DFT results

When the Au-In compound AuIn in R-3m is calculated with DFT (PBEsol), the DOS within ~0.2 eV of E_F is 0.357 states/eV per atom.
When TaSi4C5 in R3m is calculated with DFT-LDA, the computed VBM–CBM gap is 0.00 eV.
We ran PBE+U on SrCrGeO5 in C2/c and found that its ΔH_f is -2.46 eV per atom.
We ran DFT (PBEsol) on B2 MnPd in Pm-3m and found that its DOS within ~0.4 eV of E_F is 0.656 states/eV per atom.